First-principles data

At the HSE06 + SOC level, CdP₄ (space group P2₁/c, #14) shows a Seebeck coefficient α at 600 K without doping of 266 μV K⁻¹ and a Seebeck coefficient α at 900 K without doping of 187 μV K⁻¹. At the DFT-r2SCAN level, SrBa₃O₄ (space group Cmmm, #65) shows a Ba-projected ⟨ω_ph⟩ of 98 cm^-1, a Sr-projected ⟨ω_ph⟩ of 120 cm^-1 and an O-projected ⟨ω_ph⟩ of 239 cm^-1. According to r2SCAN + SOC, electrons in the conduction band of SnZn₂GeAs₄ (space group I4̄, #82) (remark: The undoped crystal's own electrons and holes change the coefficient by 10 μV/K or more up to 10¹⁸ per cm³ at 900 K, and the second set's often at heavier doping and lower temperature too. Those values hang on the gap, and on giving electrons and holes the same relaxation time. r2SCAN usually makes a gap too narrow. HSE06 gives these bands a gap of 0.82 eV) has a peak relaxation-time-normalized power factor at 300 K of 5.6 ×10¹⁰ W/(m K² s), a peak relaxation-time-normalized power factor at 600 K of 21 ×10¹⁰ W/(m K² s) and a peak relaxation-time-normalized power factor at 900 K of 43 ×10¹⁰ W/(m K² s). According to HSE06 + SOC, mobile holes (h⁺) in low-temperature Li₃AsO₄ has a peak relaxation-time-normalized power factor at 300 K of 11 ×10¹⁰ W/(m K² s), a peak relaxation-time-normalized power factor at 600 K of 16 ×10¹⁰ W/(m K² s) and a peak relaxation-time-normalized power factor at 900 K of 16 ×10¹⁰ W/(m K² s).